Simulation summary

Crystal & Space group & Method & net magnetic moment μ [μB per atom] \\
\hline
MgK2O2 & Ibam & r²SCAN & 0.00 \\